amorphous (La2O3)0.353(HfO2)0.331(ZrO2)0.23(Sc2O3)0.086 | r²SCAN+rVV10 (remark: a learned potential made the glass) | mass density 6.541 g/cm^3 | Young's modulus E 104 GPa | average cation coordination 6.42 | mean bond length 2.303 Å | formation energy E_f -3.74 eV/atom
amorphous (ZrO2)0.606(La2O3)0.194(Y2O3)0.097(BaO)0.103 | r²SCAN+rVV10 (remark: a learned potential made the glass) | mass density 5.637 g/cm^3 | Young's modulus E 99.4 GPa | average cation coordination 6.49 | mean bond length 2.329 Å | formation energy E_f -3.69 eV/atom
amorphous ZrO2–SiO2 (72 mol% ZrO2, 28 mol% SiO2) | r²SCAN+rVV10 (remark: a learned potential made the glass) | mass density 4.578 g/cm^3 | Young's modulus E 124 GPa | average cation coordination 5.78 | mean bond length 2.041 Å | formation energy E_f -3.44 eV/atom
amorphous Fe40Co35B25 | DFT-r2SCAN (remark: a learned potential made the glass) | mass density 7.673 g/cm^3 | ⟨CN⟩ 12.1 | mean bond length 2.413 Å | formation energy E_f -0.00803 eV/atom